First-principles data

Within r²SCAN+rVV10, a freestanding (011)-oriented ZrO2 thin film 8 cation layers thick, cut from the ferroelectric orthorhombic Pca2_1 phase (polarization along c, 2 F⁻ adsorbed on the positive surface and 2 O replaced by F on the negative surface per 38 Å² cell) (remark: the same calculation in HSE06 missed its lab check; it may have no barrier to the lower form; only metastable; the k-mesh can miss a band edge) is found to have an ionisation energy (from the bulk band edge, polarization's positive face) of 6.30 eV and an ionisation energy (from the bulk band edge, polarization's negative face) of 5.99 eV.

a free-standing (101) film of 2 cation layers cut from tetragonal (P42/nmc) Hf0.5Zr0.5O2 (indexed on a 3.6 × 3.6 × 5.2 Å cell, Hf and Zr in alternate planes, bare) was studied in r²SCAN+rVV10 (remark: not checked against measurements; the k-mesh can miss a band edge), where its ionisation energy (face with the higher vacuum level) equals 7.17 eV, its ionisation energy (face with the lower vacuum level) equals 7.13 eV, its electron affinity (face with the higher vacuum level) equals 2.70 eV, its electron affinity (face with the lower vacuum level) equals 2.66 eV and its theoretical band gap (counting any surface states) equals 4.48 eV.

a free-standing (210) film of 12 cation layers cut from antipolar orthorhombic (Pbca) HfO2 (indexed on a 10.0 × 5.2 × 5.0 Å cell, bare) was studied in r²SCAN+rVV10 (remark: the same calculation in HSE06 missed its lab check; the k-mesh can miss a band edge), where its ionisation energy (from the bulk band edge, mean of both faces) equals 6.40 eV.